SrAuSn<sub>3</sub> (space group I4mm); optB88-vdW; density of states within about 0.2 eV of the Fermi level 0.314 states/eV per atom
Li<sub>2</sub>CoInF<sub>7</sub> (space group Ima2); PBE+U; largest spin moment on one atom 2.780 μB